Computed values

compound  symmetry  system  method  remark  result
breaking of the Si-N bond by HF2⁻(aq) in SiN_x modeled as the cluster Si(OH)3-NH2  -  microsolvated by 6 extra waters, 1 mol/L etchant, associative route  B3LYP-D4/C-PCM  this method missed its lab check; ωB97M-V's Si-N barriers are far below those from measured etch rates  free energy difference at 25 °C between the two points that fix the ωB97M-V barrier (upper minus lower) 13.2 kJ/mol
AlP (F-43m) with O replacing 1.56% of the P atoms (3.8×10²⁰ cm⁻³)  -  periodic dopant array, charge state q = 0, cell fixed to the undoped r2SCAN lattice, local symmetry 3m, no SOC  DFT-r2SCAN  not checked against measurements  computed band gap E_g of the undoped host 1.933 eV
pristine (111) facet of Pt  -  ordered monolayer of the carboxylic acid C5H10O2 (R-COOH → RCOO* + ½ H2, R = butyl), 5 molecules per square nanometre, with 1 in the computational cell  rev-vdW-DF2  this kind of calculation missed its lab check; such tilts were far too large  polar angle of the tail axis measured from the substrate normal 33 degrees
interstitial H near the Si2N2O/Si(001) interface  -  host a-Si2N2O, depth from interface 2: 0.1 Å, bonded neighbors: 1 N at q = +1, 1 Si at q = -1  DFT-HSE06  one site in one model; this method missed its lab check  isotropic hyperfine coupling constant A_iso of the 29Si nucleus with the most spin density, charge state 0 -216.0 MHz
Si(001)-2×1 surface without adsorbates  -  band of the scissor of BH2 bonded to C and Si (one mode per cell) at the reacting site after the step BH3(g) → BH2* + H* (at the two atoms of one dimer (bare Si and bare C)), supercell cross-section 2.4 nm²  rev-vdW-DF2  the product may have lower forms  harmonic wavenumber 1178 cm-1
In on Ti's site in amorphous TiSi  -  mean over sites  PBEsol on r²SCAN geometries  not checked against measurements; a learned potential made the glass; only 2 sites gave a value; sites were chosen for an easy hop of the host's atom  E_m into a neighbouring V_Ti 0.27 eV; E_a(vacancy hop) − E_a(Ti self-hop), from barrier difference minus vacancy binding -0.75 eV
hydrolysis of the Y–O bond in the Y2O3 cluster model Y(OH)2(H2O)-OY(OH)2(H2O) by H2O in aqueous solution  -  hydrolysis in pure water, 3 additional explicit water molecules  PBE0-D3(BJ)/SMD//B3LYP-D4  this method missed its lab check; the change with temperature is unreliable; the metal has fewer neighbors than in many solids, so may react far more easily than its film; the metal may hold too few waters; ωB97M-V's barriers on metals are below measured ones; forms with a further bridge, which can be much lower, were left out  log10 of the reaction rate per bond in 1/s from the Eyring equation for pure water at 80 °C 7.4; log10 of the reaction rate per bond in 1/s from the Eyring equation for pure water at 160 °C 8.2
aqueous cleavage of the Zn-O bond of Zn(OH)(H2O)2-OIn(OH)2(H2O) (a cluster model of an oxide of In, Ga, Zn or Sn, such as IGZO or ITO) by HF with H3O⁺  -  1 M pre-complexed etchant, +3 explicit H2O, new metal-ligand bond forms first  PBE0-D3(BJ)/SMD//B3LYP-D4  this method missed its lab check; the change with temperature is unreliable; the metal has fewer neighbors than in many solids, so may react far more easily than its film; the metal may hold too few waters; ωB97M-V's barriers on metals are below measured ones; forms with a further bridge, which can be much lower, were left out  decadic logarithm of the Eyring–Polanyi rate per bond in s⁻¹ at 80 °C with the pre-formed etchant complex at 1 mol dm⁻³ 8.6
product complex of the gas-phase ligand exchange V(N(CH3)2)4 + AlH3 → VH(N(CH3)2)3 + AlH2(N(CH3)2)  -  calculated as a doublet  ωB97X-D3(BJ)  -  Al–N separation for the bond created by the reaction 1.91 Å; Mayer bond order of the Al–N bond formed in the reaction 0.66
amorphous gallium zinc oxide with an atomic Ga:Zn ratio of 5:1  -  O atom (neighbours Ga at 1.84 Å (which has 4 O), Ga at 1.91 Å (5 O), Ga at 2.03 Å (5 O)), defect-free, melt-quenched sample 4, broadened by 1 eV, energy scale aligned to the experimental peak of ZnO  r²SCAN with a full core hole  not checked against measurements; a learned potential made the glass  O K-edge XANES peak height (absolute cross section, peak 1 of 2) 1.46 Mb; peak absorption cross section at the oxygen K edge (2nd peak out of 2) 0.60 Mb
antipolar orthorhombic (Pbca) ZrO2 with Be on 3.12% of the cation sites and compensating vacancies on 1.56% of the O sites  -  clamped to the polar phase's (111) plane at -2% biaxial strain, in its own lowest orientation, one quasi-random Zr31BeO63 cell  r²SCAN+rVV10  -  mean Bader charge on Be atoms 1.76 e; mean Bader charge on Zr atoms 2.68 e; mean Bader charge on O atoms -1.35 e
wurtzite AlN  P6_3mc  N interstitial complexed with a Ga atom occupying an Al lattice site, charge +1, spin 1, about Cs symmetry, nucleus: Ga with 4 N at 1.89 to 1.96 Å, part of the defect, 1.96 Å from the atom with the most spin  PBEsol on HSE06 geometries  -  e²qQ/h for ⁶⁹Ga 44.7 MHz; net unpaired spin inside the atomic Voronoi polyhedron 0.038 electrons
PH3 on β-Si3N4(0001) terminated by 6.0 Si-H plus 6.0 NH per nm²  -  associative (non-dissociative) adsorption at 0.67 nm⁻²  HSE06-D3//r²SCAN+rVV10  not checked against measurements  adsorption energy, defined as E(adsorbate/surface) − E(surface) − E(free adsorbate) -0.36 eV
2H-MoTe2  -  K atom occupying a Mo lattice site, atoms exchanged with reservoirs of the pure elements  DFT-HSE06  a hybrid suits this metal reservoir poorly; not checked against measurements  midgap formation energy 4.25 eV; stable charge state q at midgap E_F -1 e; formation energy (charge 0, Fermi level at VBM) 4.66 eV; formation energy (charge -1, Fermi level at VBM) 4.86 eV; formation energy (charge -2, Fermi level at VBM) 5.54 eV
monoclinic HfO2  P2_1/c  N at an interstitial site complexed with a Ti atom occupying a Hf lattice site, M_tot = 1 μ_B at q = +2, M_tot = 0 μ_B at q = +1  DD-r²SCAN  a lower electronic state was found; other motions may carry the capture; such barriers missed their lab check, and real ones can be far lower  activation barrier for capture of an electron at charge +2, Marcus model 0.49 eV
bare NiSi(010), in the setting Pnma, whose b is the shortest axis  -  surface Si atom (bonded to 4 Ni and Si, and to I of the adsorbate; level with the adsorbate-free surface's top heavy atom) beside intact adsorbed SiI4, coverage 0.89 per nm²  PBEsol ΔSCF on r²SCAN+rVV10 geometries  its lab check passed, but had no case like this; the thin slab distorts; the surface is metastable, as it has a lower form; partly dissociated, with a bond stretched by over 18%; at best metastable, as a reacted form is lower  Si 2p3/2 core-level binding energy (CLBE, Fermi-level reference, aligned to one measured peak) 99.94 eV; Si 2p3/2 CLS relative to the substrate component 0.17 eV
an extra H atom in amorphous Ta4N  -  mean over cells, no tunneling  RPBE + harmonic transition-state theory on rescaled r²SCAN geometries and vibrations  not checked against measurements; for H in metallic glasses such barriers are mostly above the measured ones; a learned potential made the glass; may be off by several orders of magnitude  decadic logarithm of the 25 °C diffusion constant in m²/s -17.5; decadic logarithm of the 100 °C diffusion constant in m²/s -15.3; decadic logarithm of the 400 °C diffusion constant in m²/s -11.4
monoclinic ZrO2  P21/c  Pd on Zr's site, charge +2, spin 1, about C1 symmetry, nucleus: O with 4 Zr at 2.16 to 2.33 Å, 3.99 Å from the atom with the most spin  DFT-HSE06  a lower, rearranged state exists  ¹⁷O A-tensor eigenvalue of smallest magnitude -0.59 MHz; intermediate-magnitude principal value of the ¹⁷O hyperfine tensor -0.80 MHz; largest-magnitude principal value of the ¹⁷O hyperfine tensor -8.18 MHz; core correction A_1c to the ¹⁷O Fermi-contact hyperfine coupling 1.90 MHz
PSG with a 1:8 P:Si atomic ratio (modeled as Si32P4O74)  -  reaction Si-O + H2S → Si-SH + H-O of one molecule with one Si-O bond, 3-bond average, typical sites  r²SCAN+rVV10  barely checked against measurements; the glass is a bond-switching model; probably about 0.2 eV too low, to judge by coupled cluster on molecules  relative TS energy ΔE_TS (w.r.t. the gas-phase reactant and guest-free glass) 2.31 eV; activation energy E_a from the lowest-energy pre-reaction state at the bond 2.00 eV
amorphous In-Ga-Zn oxide (In:Ga:Zn = 1:2:1)  -  O atom (bonded to 1 In and 2 Ga; 3.39 Å from the defect) at interstitial H (charge -1; as H on metal; nearest metals In at 1.7 Å, Ga at 2.5 Å, Ga at 3.1 Å, Ga at 3.1 Å and In at 3.2 Å)  HSE06 on r²SCAN geometries  such values missed their lab check; a learned potential made the glass; usually not the lowest form at this charge  C_Q(¹⁷O) 6.05 MHz
Si0.5Ge0.5(100) with each Si–Ge dimer capped by OH at Si and H at Ge, alternating sides along the row  -  etch step (*Ge)2(*GeH)Si(OH) + H2O(g) + H2O(g) → (*Ge)(*GeH)Si(OH)2 + *GeH + H2O(g) (H2O breaking the Si-Ge back bond, with a second H2O as the proton's relay), attack on the 2.39 Å bond of the Si with pre-reaction bonds to O (1.66 Å) and Ge (2.39, 2.39, 2.46 Å), in a cell of 1.22 nm²  r²SCAN+rVV10  one random arrangement of the alloy  ZPE(TS) − ZPE(adsorbed reactant) -0.13 eV; ZPE correction to the transition-state energy relative to the separated reactants 0.07 eV; ZPE contribution to E_coads of both molecules before reaction 0.20 eV; change in zero-point energy from isolated reactants to isolated products 0.01 eV
amorphous SiO2 with 4.1 F per nm²  -  etch step (*O)SiF3 + ClF3(g) → *OClF2 + SiF4(g) (ClF3 breaking the last Si-O back bond; once the site has reacted with 1 HF), at the Si that starts bonded to F at 1.56, F at 1.57, F at 1.57 and O at 1.61 Å, whose 1.61 Å bond breaks, 1.45 nm² cell  r²SCAN+rVV10  one edge is a state of the slab's back; one patch of a glass that a learned potential made; one site of one small amorphous model; the surface is metastable, as it has a lower form  slab LUMO energy vs. vacuum after reaction, with any gas-phase product removed -5.55 eV
amorphous gallium zinc oxide with an atomic Ga:Zn ratio of 1:5  -  Zn atom (bonded to 4 O at 1.96 to 2.06 Å) (the 3rd highest in coupling of 3 such), quenched, defect-free, sample ID 4  HSE06 on r²SCAN geometries  such values missed their lab check; a learned potential made the glass  zinc-67 quadrupolar coupling C_Q 12.9 MHz
hexagonal La2O3  P-3m1  Y on La's site next to interstitial H, charge +1  DFT-r2SCAN  -  q_Bader(O) for one atom 1.7 Å from the defect center -1.40 e; q_Bader(O) for one atom 1.9 Å from the defect center -1.40 e; q_Bader(O) for one atom 2.2 Å from the defect center -1.39 e; q_Bader(O) for one atom 2.7 Å from the defect center -1.45 e; Bader charge of one O atom 2.9 Å from the defect center (lower value of the 2 types at that distance) -1.45 e; net Bader charge of one oxygen atom located 2.9 Å from the center of the defect, for the higher-valued of 2 kinds of site there -1.38 e
monoclinic Ga2O3  -  N atom occupying an O lattice site complexed with a Fe atom occupying a Ga lattice site, charge +1, spin 5/2, on the Ga site with 6 O at a mean 2.00 Å and the O site with 3 Ga at a mean 1.87 Å, about Cs symmetry, nucleus: Ga with 3 O at 1.83 to 1.86 Å and 1 N at 1.96 Å, 3.39 Å from the atom with the most spin, mean of 2 alike  DFT-HSE06  the isotropic part lacks core polarization  principal value of A(⁶⁹Ga) closest to zero 1.99 MHz; intermediate-magnitude principal value of the ⁶⁹Ga hyperfine tensor 2.53 MHz; gallium-69 hyperfine parameter along the principal axis of strongest coupling 3.93 MHz
missing O atom near the interface of amorphous La2O3 with amorphous HfO2  -  2.3 Å from interface 1 in a-HfO2, coordinated by 3 Hf  DFT-HSE06  one site in one model; not converged with the cell's size; a lower structure may be missing; this method missed its lab check; includes rebonding  vertical charge transition level above the VBM of amorphous La2O3 (charge +2 → +1) 4.48 eV; E(q = +1, geometry of q = +2) − E(q = +1, relaxed geometry) 1.23 eV; vertical charge transition level above the VBM of amorphous La2O3 (charge +1 → +2) 1.90 eV; E(q = +2, geometry of q = +1) − E(q = +2, relaxed geometry) 1.35 eV; total mass-weighted displacement, +2/+1 9.1 amu^½ Å
zincblende BAs  -  Cr atom occupying a B lattice site, M_tot = 2 μ_B at q = +1, M_tot = 3 μ_B at q = 0  DD-r²SCAN  may be a broken-symmetry spin state; such values missed their lab check  classical (Franck-Condon) emission energy for radiative electron capture at charge +1 1.31 eV; E_abs for electron photoemission to the conduction band from q = 0 (vertical) 1.70 eV; vertical emission energy for radiative hole capture at charge state 0 0.18 eV; vertical photoionisation energy for hole release from charge state +1 0.57 eV
silicon-rich a-SiN:H ([H] = 13 at.%, cell composition Si52N56H16)  -  reaction Si-N + HBr → Si-Br + H-N of one molecule with one Si-N bond, at one 1.78 Å bond picked for a low transition state, with the attacked Si bonded to 3 N and 1 Si, and the leaving N to 3 Si at angles of 103° and 113° to the bond, before the molecule comes  r²SCAN+rVV10  the glass is a bond-switching model  net Bader charge of the silicon atom under attack 2.72 e; QTAIM charge of the leaving N atom -2.29 e
zincblende GaAs  F-43m  Si atom occupying a Ga lattice site complexed with a Mg atom occupying a Ga lattice site, charge 0, Cs symmetry, local vibrational mode: the 3rd highest of 6  DFT-r2SCAN  -  harmonic wavenumber 365 cm-1; harmonic vibrational frequency (64-site supercell, single k-point) 371 cm-1; ω_harm (defect ²⁸Si → ³⁰Si) 355 cm-1
the gas-phase dissociative ionization e⁻ + CrCp(NH2) → CrCp + NH2⁺ + 2 e⁻  -  -  PBE0-D3(BJ)//ωB97X-D3(BJ)  not checked against measurements  reaction threshold energy from thermochemistry at 0 K 14.76 eV
HCO adsorbed on Mo(321) precovered with 5.4 I per nm²  -  1.11 nm² cell  RPBE//rev-vdW-DF2  the same calculation in rev-vdW-DF2 missed its lab check on clean surfaces  E_form (ref. CH4(g), H2O(g), H2(g)) 1.95 eV; ΔE_ads relative to the clean surface (positive = weaker adsorption) 1.06 eV
bond scission of adsorbed CHCCCHCCHO that gives CHCCCHCCO* and H* on iridium (100)  -  -  RPBE//rev-vdW-DF2  not checked against measurements  Δ_rE for separately adsorbed species -0.33 eV